Computed values

r2SCAN+rVV10 run on MgBi2 (Cmcm) finished: avg. Bader charge (Mg) = 1.50 e, avg. Bader charge (Bi) = -0.75 e
r2SCAN meta-GGA run on intermetallic TaV4Ru5 (P4/mmm, #123) finished: avg. Bader charge (Ta) = 0.98 e, avg. Bader charge (V) = 1.13 e, avg. Bader charge (Ru) = -1.10 e
r2SCAN+U run on barium neptunium zirconium oxide (Ba4NpZr3O12) (Im-3m, #229) finished: avg. Bader charge (Ba) = 1.58 e, avg. Bader charge (Np) = 2.46 e, avg. Bader charge (Zr) = 2.64 e, avg. Bader charge (O) = -1.39 e
r2SCAN+rVV10 run on neptunium hafnium selenide (NpHf2Se6) (C2/m, #12) finished: avg. Bader charge (Np) = 1.87 e, avg. Bader charge (Hf) = 2.10 e, avg. Bader charge (Se) = -1.01 e